Calculated properties

crystal & symmetry & case & method & remark & work function minus that of the bare surface [eV] \\
\hline
Al & Fm-3m & solute Ag on the (111) surface, unreconstructed, with the B step (close-packed, with a triangular microfacet), on the vicinal (332) surface with terraces 13.1 Å wide, one Ag per 8.5 Å of step, with Ag attached to the step as an adatom & PBEsol & converged only to about 0.04 eV & 0.03 \\